Simulation summary

Formula, Space group, Case, Functional, Remark, Lattice thermal conductivity κ_L at 200 K [W m-1 K-1], Lattice thermal conductivity κ_L at 400 K [W m-1 K-1], Lattice thermal conductivity κ_L at 600 K [W m-1 K-1]
zinc-blende GaAs, F-43m, "Nb on Ga's site, neutral, 2 unpaired electrons, 1e20 defects/cm³", HSE06 (partly with r2SCAN force constants) + T-matrix and Boltzmann transport, "the same calculation in r2SCAN missed its lab check; leaves out scattering by the defect's spin or reorientation; from a small supercell, whose images affect the defect strongly", 46.8, 25.0, 16.9